First-principles data

| compound | space group | method | incompressibility [GPa] |
|---|---|---|---|
| Ti₂CN | P4/mmm | r2SCAN | 282 |
| Rb₂HgSe₂ | Ibam | r²SCAN+rVV10 | 22 |
| MoGe2 | Pnma | r2SCAN | 172 |
| BaNiSi₂ | Pmmn | r2SCAN | 71 |